PBEsol predicts that Y₅GeTe₄(001) in #87 (9.0-Å-thick slab) has an electron work function of 3.10 eV.
PET-OMat-S (machine-learned potential) gives a neutral Mg-on-Pt antisite (next to 5 Mg and 4 Zr) in Mg3ZrPt2 in Pmc21 (24-atom cell, from the pure elements) a formation enthalpy of 2.98 eV.
PBEsol gives NiRb₂Cl₅ in #107 an elastic-constant Debye temperature TD of 163.5 K.
PET-MAD-S 1.6 (machine-learned potential) gives PdLiH(110) in #123 (9.7-Å-thick slab) a surface energy γ of 0.94 J m⁻².
HSE06 gives ZnCaBa(110) in #123 (8.2-Å-thick slab) (remark: doubtful: it includes the strain energy of another functional's geometry) a surface energy γ of 0.42 J m⁻².
MACE-MPA-0+D3(BJ) (machine-learned potential) gives an atomically thin sheet of titanium trisulfide (TiS₃) in #63 (3-layer stack) an energy of cleavage of 0.50 J m⁻².
HSE06 gives the (100) surface of IrCu8 in I4/mmm (7.6 Å film) (remark: doubtful: it includes the strain energy of another functional's geometry) a surface energy γ of 1.51 J m⁻².
r2SCAN gives a (101̄1)-oriented surface of yttrium sesquiselenide (Y₂Se₃) in #167 (5.9-Å-thick slab) an E_vac − E_CBM of 3.63 eV.